DFT results

We ran RPBE ΔSCF on r²SCAN+rVV10 geometries on a surface Ni atom (bonded to 4 Si, and to Cl of the adsorbate; 0.2 Å above the adsorbate-free surface's top heavy atom) beside intact adsorbed SnCl4 on bare, unpassivated NiSi(010) (space group No. 62, Pnma setting, b shortest) (at a coverage of 0.89/nm²) (remark: its lab check passed, but had no case like this; the thin slab distorts; the surface is metastable, as it has a lower form; partly dissociated, with a bond stretched by over 18%; at best metastable, as a reacted form is lower) and found that its core-level Ni 2p3/2 binding-energy shift (relative to the substrate's own line) is -0.80 eV.